First-principles data

Zr3Co6Al2In (Immm) | DFT-HSE06 (remark: doubtful) | excess enthalpy over a mechanical mixture of Fm-3m ZrCo2Al and Fm-3m ZrCo2In 1.072 meV/atom